Calculated properties

PBEsol on HSE06 geometries gives a pair made of a substitutional lithium impurity at the gallium site and a substitutional beryllium impurity at the gallium site (LiGa–BeGa) in beta-gallium sesquioxide (C2/m) (charge -2, spin 1/2, on the Ga site with 4 O at a mean 1.84 Å and the Ga site with 6 O at a mean 2.00 Å, about C1 symmetry, nucleus: Be with 4 O at 1.63 to 1.74 Å, part of the defect, 1.69 Å from the atom with the most spin) an isotropic ⁹Be hyperfine coupling a of 3.03 MHz, an axial ⁹Be hyperfine coupling b (A∥ = a + 2b) of -1.02 MHz, a quadrupole coupling eQVzz/h of ⁹Be of 0.46 MHz and a net spin on the atom (in its Voronoi cell) of -0.006 electrons. binary-encounter-Bethe (BEB) theory on G0W0 levels//ωB97X-D3(BJ) gives gaseous Se(CF3)2 (name: bis(trifluoromethyl)selenium) (remark: not checked against measurements) an electron-impact ionization rate coefficient (Maxwellian electrons, kT = 2 eV) of 1.3e-16 m³/s, an electron-impact ionization rate coefficient (Maxwellian electrons, kT = 3 eV) of 1.2e-15 m³/s, an electron-impact ionization rate coefficient (Maxwellian electrons, kT = 5 eV) of 9.6e-15 m³/s and an electron-impact ionization rate coefficient (Maxwellian electrons, kT = 10 eV) of 6.3e-14 m³/s. transition-state theory on rev-vdW-DF2 with r2SCAN+rVV10's prefactor predicts that a single Co adatom on bare α-quartz SiO2(0001), closed by siloxane bridges (remark: the same calculation in r2SCAN+rVV10 missed its lab check on barriers; the search for paths was incomplete; the saddle is unconfirmed) has a rate per path of hopping in the second easiest direction (25 °C) of 1.2e+11 s⁻¹. r2SCAN predicts that Cu substituting for Mo at the coincidence interface of tetragonal MoSi2(110) with bcc Ta(110) (one solute atom per 1.06 nm², matched at 3:7 surface cells, rotated by 24.7°, Ta strained by 1.4% and -3.1%) (remark: this method missed its lab check; an idealized interface, with no sites tried inside the Ta; the conductor would break within itself first) has a Rice-Wang change in the work of separation per solute atom (negative if embrittling) (solute on the Ta fracture surface) of -0.16 eV and a change in the work of separation per area (solute on the Ta fracture surface) of -0.02 J/m².